DFT results

- LaYNi2S6 (P4/mmm): PET-MAD-S 1.6 (machine-learned potential) elastic stiffness constant C11 -25.70 GPa, elastic stiffness constant C12 278.4 GPa, elastic stiffness constant C13 73.74 GPa, elastic stiffness constant C33 171.4 GPa, elastic stiffness constant C44 -10.53 GPa
- tin monoxide (SnO) (R-3m), at the lattice parameters of NiO: r2SCAN elastic stiffness constant C11 726.5 GPa, elastic stiffness constant C12 791.9 GPa, elastic stiffness constant C13 1016 GPa, elastic stiffness constant C33 490.3 GPa, elastic stiffness constant C44 204.9 GPa
- ZnSnO2 (P4mm): MACE-MPA-0+D3(BJ) (machine-learned potential) (remark: doubtful: the cell is unstable against strain in DFT) elastic stiffness constant C11 101.2 GPa, elastic stiffness constant C12 63.92 GPa, elastic stiffness constant C13 6.49 GPa, elastic stiffness constant C33 17.64 GPa, elastic stiffness constant C44 -1.97 GPa
- WMn3Zn4 (P4/mmm): MACE-MPA-0 (machine-learned potential) elastic stiffness constant C11 106.2 GPa, elastic stiffness constant C12 150.9 GPa, elastic stiffness constant C13 111.7 GPa, elastic stiffness constant C33 198.3 GPa, elastic stiffness constant C44 93.82 GPa
- Cd2PbSSe2 (I-4m2): SevenNet-l3i5 (machine-learned potential) (remark: doubtful: the cell is unstable against strain in DFT) elastic stiffness constant C11 56.09 GPa, elastic stiffness constant C12 26.50 GPa, elastic stiffness constant C13 37.44 GPa, elastic stiffness constant C33 57.07 GPa, elastic stiffness constant C44 -8.92 GPa
- CrPO5 (P4/n): MACE-MPA-0 (machine-learned potential) (remark: doubtful: it relaxed to a cell whose proportions differ from the given one's by over 8%) elastic stiffness constant C11 82.06 GPa, elastic stiffness constant C12 50.45 GPa, elastic stiffness constant C13 3.86 GPa, elastic stiffness constant C33 0.06 GPa, elastic stiffness constant C44 2.98 GPa
- CoRu (Pm-3m): MACE-MPA-0 (machine-learned potential) (remark: doubtful: the cell is unstable against strain in DFT) elastic stiffness constant C11 217.0 GPa, elastic stiffness constant C12 257.9 GPa, elastic stiffness constant C44 180.0 GPa
- In2O (Pn-3m): PET-MAD-S 1.6 (machine-learned potential) elastic stiffness constant C11 89.54 GPa, elastic stiffness constant C12 57.10 GPa, elastic stiffness constant C44 -1.17 GPa